Formula; Symmetry; System; Theory; Remark; Volume change [%]
tetragonal AgCuIn2Te4; I-4; P = 1 GPa; HSE; -; -2.172
N; Immm; at 6 GPa; r2SCAN+D3(BJ); -; -32.00
tetragonal Ti3Cu2; I4/mmm; P = 2 GPa; r²SCAN; -; -1.444
AlBN2; R3m; at 3 GPa; r²SCAN; -; -1.127
tetragonal BeCd4S5; I-4; P = 0.5 GPa; r²SCAN; -; -0.725
K3ClBr2; P-3m1; at 0.5 GPa; r²SCAN; -; -2.742
Be4SeTe3; P-4m2; at 6 GPa; r²SCAN; -; -7.735
rhombohedral TaNb2Au6; R-3m; P = 2 GPa; r²SCAN; -; -0.970
rhombohedral SrZnO2 (strontium zinc oxide); R-3m; P = 12 GPa; HSE; -; -14.29
trigonal Hf2TiSiC4; P3m1; P = 2 GPa; HSE; -; -1.145
trigonal Pb2SnSTe2; P3m1; P = 3 GPa; r²SCAN; -; -6.322
Ba2OsBiO6; R-3; at 6 GPa; HSE; not the ground state; -3.831
trigonal HfSeTe; P3m1; P = 1.5 GPa; r2SCAN+D3(BJ); -; -4.655
tetragonal Rh5Cu; P4/mmm; P = 4 GPa; r²SCAN; -; -1.510
rhombohedral Sc2Co3Ga; R-3m; P = 5 GPa; r²SCAN; -; -3.005
Ag2ZnPbTe4; I-42m; at 2 GPa; r²SCAN; -; -4.230
tetragonal B2PAs; P-4m2; P = 8 GPa; r²SCAN; -; -4.569
rhombohedral ScBiSbInO6; R3; P = 6 GPa; r²SCAN; -; -9.775
rhombohedral ordered Zr0.25Ti0.75S2; R-3m; P = 6 GPa; r²SCAN; -; -9.098
1T-niobium ditelluride; -; P = 2 GPa; r2SCAN+D3(BJ); -; -5.001
tetragonal ordered Ga0.4Al0.6N; I4/mmm; P = 6 GPa; r²SCAN; -; -2.140
rhombohedral Mo2Cr3Fe; R-3m; P = 4 GPa; r²SCAN; -; -1.371
trigonal Al3NPAs; P3m1; P = 16 GPa; r²SCAN; -; -11.81
rhombohedral LuBiO3; R-3; P = 6 GPa; r²SCAN; -; -5.822